CuSrAsF<sub>7</sub> (P-1, #2)
functional: r²SCAN
crystal density: 4.15 g/cm^3
cohesive energy (E<sub>coh</sub>): 4.17 eV/atom

CoGeS3 (Cc)
functional: r²SCAN
crystal density: 3.57 g/cm^3
E<sub>compound</sub> − E<sub>competing</sub> phases: 74 meV per atom
cohesive energy (E<sub>coh</sub>): 3.88 eV/atom

TiSrBaF<sub>6</sub> (P2<sub>1</sub>/m, #11)
functional: r2SCAN+U
crystal density: 4.53 g/cm^3
E<sub>compound</sub> − E<sub>competing</sub> phases: 176 meV per atom

AuF (Cmcm, #63)
functional: r²SCAN
crystal density: 11.76 g/cm^3
cohesive energy (E<sub>coh</sub>): 2.83 eV/atom
total DOS at the Fermi energy: 0.264 per eV per atom

Cu<sub>2</sub>CoGeAs<sub>3</sub> (P-1, #2)
functional: r2SCAN+rVV10
crystal density: 7.36 g/cm^3
E<sub>compound</sub> − E<sub>competing</sub> phases: 96 meV per atom
cohesive energy (E<sub>coh</sub>): 3.86 eV/atom
total DOS at the Fermi energy: 0.17 per eV per atom

AuCAs (Pm)
functional: r2SCAN+rVV10
crystal density: 9.58 g/cm^3
E<sub>compound</sub> − E<sub>competing</sub> phases: 45 meV per atom
cohesive energy (E<sub>coh</sub>): 4.83 eV/atom
total DOS at the Fermi energy: 0.15 per eV per atom

MoHfO<sub>4</sub> (Pc, #7)
functional: r2SCAN+U
crystal density: 8.86 g/cm^3
E<sub>compound</sub> − E<sub>competing</sub> phases: 25 meV per atom

Ga<sub>2</sub>BiO<sub>5</sub> (Pc, #7)
functional: r2SCAN+rVV10
crystal density: 7.96 g/cm^3
E<sub>compound</sub> − E<sub>competing</sub> phases: 35 meV per atom
cohesive energy (E<sub>coh</sub>): 4.60 eV/atom

Ni<sub>2</sub>HfN (P4/nmm, #129)
functional: r²SCAN
crystal density: 10.89 g/cm^3
E<sub>compound</sub> − E<sub>competing</sub> phases: 462 meV per atom
cohesive energy (E<sub>coh</sub>): 5.63 eV/atom
total DOS at the Fermi energy: 0.69 per eV per atom

PdMnSb<sub>6</sub> (C2/m, #12)
functional: r2SCAN+rVV10
crystal density: 7.03 g/cm^3
E<sub>compound</sub> − E<sub>competing</sub> phases: 33 meV per atom
cohesive energy (E<sub>coh</sub>): 3.24 eV/atom
total DOS at the Fermi energy: 0.43 per eV per atom

SnIn<sub>2</sub>Ti (P2/m, #10)
functional: r²SCAN
crystal density: 7.30 g/cm^3
E<sub>compound</sub> − E<sub>competing</sub> phases: 14 meV per atom
cohesive energy (E<sub>coh</sub>): 3.39 eV/atom
total DOS at the Fermi energy: 0.41 per eV per atom

rocksalt SnSe
functional: vdW-DF3-opt2
crystal density: 6.02 g/cm^3
E<sub>compound</sub> − E<sub>competing</sub> phases: 6 meV per atom
lab value: SnSe (Pnma): density 6.179 g/cm³